Formula, Symmetry, System, Theory, Remark, Result
tetragonal ordered GaAs0.8Sb0.2 (100) surface, I-4, 9.1 Å slab, HSE06, -, CBM depth below vacuum 3.48 eV
Nb2NiAs, P21/m, "(010) surface, 5.4 Å film", PBEsol, -, DOS near EF (about ±0.2 eV) 0.930 states/eV per atom
monoclinic Al14GeP10Sb5, C2, -, PBEsol, "doubtful: the moment doesn't fit the electron count, so bands are partly filled on this k-mesh", largest atomic spin magnetic moment 0.078 Bohr magnetons
tetragonal La2SbTe3, P4/nmm, -, LDA, -, DOS near EF (about ±0.4 eV) 0.205 states/eV per atom
D019 Ti3Sn (10-11) surface, -, 6.9 Å slab, r²SCAN-L, -, DOS near EF (about ±0.2 eV) 1.451 states/eV per atom
orthorhombic CdZn2Te3, C2221, "neutral Cd-on-Zn antisite (Cd_Zn) (site 1 of 2), 24-atom simulation cell", HSE06, -, theoretical largest gap near EF 1.926 eV; theoretical occupied-unoccupied gap 1.926 eV
orthorhombic K3H2F, Immm, -, HISS, -, theoretical smallest direct gap 5.654 eV
hexagonal CoCuSn2 (11-20) surface, P-6m2, 6.0 Å slab, HSE06, -, DOS near EF (about ±0.2 eV) 0.420 states/eV per atom; spin polarization near the Fermi level 24.73 %; largest atomic spin magnetic moment 1.784 Bohr magnetons
monoclinic Tl3SeF (100) surface, P21/m, 15.2 Å slab, MS0, -, ionization energy 3.81 eV
CdZnSeTe, Pmn21, -, r²SCAN, -, lattice parameter a 4.291 angstrom; b-axis length 8.772 angstrom; c 6.036 angstrom
monoclinic ordered Cs0.5K0.5NaTe0.75Se0.25, Pm, -, PBEsol, -, average volume per atom 35.4 Å³ per atom
tetragonal BeGeSb2 (110) surface, I-42d, 10.3 Å slab, r²SCAN, -, mean NN distance 2.480 angstrom; film thickness (nucleus to nucleus) 8.832 angstrom; shortest nearest-neighbor distance 2.397 angstrom
orthorhombic Li7AuN2, Cmmm, "neutral vacant Au site (Va_Au), 40-atom simulation cell", HSE06, -, theoretical largest gap near EF 0.762 eV; theoretical occupied-unoccupied gap 0.316 eV; total spin magnetic moment of the cell 1 Bohr magnetons; largest atomic spin magnetic moment 0.016 Bohr magnetons
rhombohedral WTi2VC4 (11-20) surface, R3m, 6.0 Å slab, r²SCAN, -, WF 4.05 eV
rhombohedral Sr2TeBr2, R-3m, "free-standing 2D crystal, 2 monolayers", TASK, -, CBM depth below vacuum 1.76 eV
trigonal Ca2Pd6Ge3, P31m, "neutral Ge-on-Pd antisite (Ge_Pd) (10-fold site), 33-atom simulation cell", HSE03, -, DOS near EF (about ±0.4 eV) 0.405 states/eV per atom
orthorhombic HfZr4CN4, Imm2, -, r²SCAN, -, theoretical band gap Eg 0.00 eV
monoclinic Y3GeTe2, C2/m, "substitutional I on the Te site (I_Te) (site 1 of 3), site fraction 1/12", HSEsol, -, DOS near EF (about ±0.4 eV) 0.291 states/eV per atom
rhombohedral Zr3VTe8, R-3m, "free-standing 2D crystal, 1 monolayer", HSE06+D3(BJ), -, DOS near EF (about ±0.2 eV) 0.171 states/eV per atom; spin polarization near the Fermi level 19.06 %; largest atomic spin magnetic moment 2.042 Bohr magnetons
tetragonal Rh2NiInC, P4/mmm, "neutral vacant Ni site (Va_Ni), 30-atom simulation cell", WC, -, DOS near EF (about ±0.4 eV) 0.516 states/eV per atom
monoclinic AlNbO4, P2, "substitutional F on the O site (F_O) (site 4 of 6), site fraction 1/24", r²SCAN, "doubtful: differences from other cells or methods may come from unequal k-meshes, smearings or other settings", largest atomic spin magnetic moment 0.370 Bohr magnetons
Nb6SnGeC2, Amm2, -, vdW-DF, doubtful: it includes the strain energy of another functional's geometry, mixing enthalpy with respect to Cmcm Nb3SnC and Cmcm Nb3GeC 11.07 meV per atom
monoclinic PtCd2Ag2, Cm, -, HSE06, -, enthalpy of formation -0.20 eV atom⁻¹
NbW3S5Te3, P3m1, "neutral Te vacancy (site 3 of 3), 36-atom cell", optB86b-vdW, -, DOS near EF (about ±0.4 eV) 0.197 states/eV per atom